Calculated properties

At the DFT-PBEsol level, trigonal NaCaLuF6 in P3 (remark: without LO-TO splitting) shows a highest optical phonon frequency at Γ of 432 1/cm.
According to TPSS, cubic KPbF3 in Pm-3m has a lowest zone-center optical phonon frequency (negative if imaginary) of -97.09 1/cm.